{"compound": "MgPd5Au2", "space_group": "Pbam", "method": "DFT-r2SCAN", "unscreened intraband plasma energy [eV]": 4.29, "smallest principal Drude plasma energy ħω_p [eV]": 4.12, "negative of the ratio of the real to the imaginary part of the permittivity at 633 nm": 0.45, "solar absorptance of an opaque sample [%]": 34, "daylight transmittance of a 10 nm film [%]": 27, "hyperbolic window width [eV]": 0.00}
{"compound": "Ta5GaAlSn", "space_group": "Fmmm", "method": "DFT-r2SCAN", "number of 3p electrons per aluminum atom in filled states": 2.4, "centroid of the occupied Al 3p PDOS (EF = 0) [eV]": -3.36, "number of 5s electrons per tin atom in filled states": 1.2, "centroid of the occupied Sn 5s PDOS (EF = 0) [eV]": -8.67, "number of 5p electrons per tin atom in filled states": 2.9, "centroid of the occupied Sn 5p PDOS (EF = 0) [eV]": -3.67}
{"compound": "Mn3(PO4)2", "space_group": "P21/c", "method": "DFT-HSE06", "size of the largest magnetic moment inside any manganese atomic sphere [μ_B]": 4.26}
{"compound": "RbCrIO6", "space_group": "C2", "method": "DFT-r2SCAN", "closest Cr–O contact distance [Å]": 1.84, "closest I–O contact distance [Å]": 1.87, "closest Rb–O contact distance [Å]": 2.88}
{"compound": "NpFe4Al8", "space_group": "I4/mmm", "method": "DFT-r2SCAN", "shortest Fe–Fe distance [Å]": 2.48, "closest Fe–Al contact distance [Å]": 2.53, "closest Np–Al contact distance [Å]": 3.02}
{"compound": "Sc2Rh3In", "space_group": "P4/mmm", "method": "DFT-r2SCAN", "Sc 3d PDOS at EF (states/eV/Sc atom)": 0.28, "Rh 4d PDOS at EF (states/eV/Rh atom)": 0.26, "In 5s PDOS at EF (states/eV/In atom)": 0.020, "In 5p PDOS at EF (states/eV/In atom)": 0.19}
{"compound": "Sc2Ni6P5", "space_group": "I4/mmm", "method": "DFT-r2SCAN", "shear modulus G [GPa]": 77.5, "E [GPa]": 203, "Poisson's ratio": 0.31, "theoretical density [g/cm3]": 6.03, "bulk modulus under hydrostatic loading [GPa]": 175, "universal anisotropy index A^U": 0.33}
{"compound": "BaRu2P2", "space_group": "I4/mmm", "method": "DFT-r2SCAN", "11 component of the elastic stiffness tensor in Voigt notation [GPa]": 212, "12 component of the elastic stiffness tensor in Voigt notation [GPa]": 93.1, "13 component of the elastic stiffness tensor in Voigt notation [GPa]": 57.2, "33 component of the elastic stiffness tensor in Voigt notation [GPa]": 108, "44 component of the elastic stiffness tensor in Voigt notation [GPa]": 34.1, "66 component of the elastic stiffness tensor in Voigt notation [GPa]": 116}